{"formula": "Pb2SSe", "sg": "#38", "xc": "rev-vdW-DF2", "hole mass (harmonic mean over directions) [m_e]": 0.216}
{"formula": "BaPb2As2O8", "sg": "#1", "case": "(010) biaxial strain, ε = +2%", "xc": "GLLB-SC", "hole mass (harmonic mean over directions) [m_e]": 1.759}
{"formula": "TaNbO5", "sg": "#11", "case": "(001) biaxial strain, ε = +1.6%", "xc": "DFT (PBE)", "hole mass (harmonic mean over directions) [m_e]": 2.367, "energy relative to the unstrained cell [meV/atom]": 4.976, "mean in-plane stress, positive in tension [GPa]": 3.611}
{"formula": "Bi2SeTe2", "case": "two-dimensional (2D) nanosheet, uniaxially strained in-plane by -2%, normal to a shortest lattice vector", "xc": "DFT (PBE)", "remark": "doubtful", "hole mass (harmonic mean over directions) [m_e]": 0.418}